{"compound": "MoNb₂HfC₄", "space_group": "No. 12", "method": "LDA", "cell volume per atom [Å³/atom]": 10.8}